Simulation summary

compound, case, functional, remark, "Bader atomic charge of the O atom taking part in the reaction, at the transition state [e]", "Bader atomic charge of the H atom taking part in the reaction, at the transition state [e]", "Bader atomic charge of the Ru atom taking part in the reaction, at the transition state [e]", "Bader atomic charge of the C atom taking part in the reaction, at the transition state [e]"
a-SiO2 with a surface OH coverage of 4.1 per nm², "reaction O-H* + Ru(tmm)(CO)3 → O-Ru(CO)3(tmm·H)* (Ru(tmm)(CO)3 = tricarbonyl(trimethylenemethane)ruthenium) at a full inhibitor layer of acetic acid (bound by AcOH + OH* → C2H3O2* + H2O; 3.4 per nm²), 1.45 nm² of surface per supercell", r2SCAN+rVV10, an unconfirmed saddle; one patch of a glass that a learned potential made; the slab has a lower form, -1.53, 0.37, 0.94, -0.28